First-principles data

Calculations on AlVO3 (R3c, #161) with r2SCAN+rVV10 yield a density of 4.53 g cm⁻³, an E_compound − E_competing phases of 60 meV/atom and an E_coh per atom of 6.42 eV per atom.